- Rh(111) (clean surface), surface Rh atom (bonded to 9 Rh, and to 2 C of the adsorbate; 0.1 Å above the adsorbate-free surface's top heavy atom) beside intact adsorbed HfCp(NMe2)3, adsorbate coverage of 1.01 per nm²: r²SCAN ΔSCF on r²SCAN+rVV10 geometries (remark: its lab check passed, but had no case like this; partly dissociated, with a bond stretched by over 18%) Rh 3d5/2 core-level binding energy (CLBE, Fermi-level reference, aligned to one measured peak) 307.24 eV, ΔE<sub>B</sub>(Rh 3d5/2) relative to the substrate line 0.02 eV, ΔBE_initial(Rh 3d5/2) vs. substrate peak -0.26 eV, final-state component of the Rh 3d5/2 CLS (referenced to the substrate line) 0.28 eV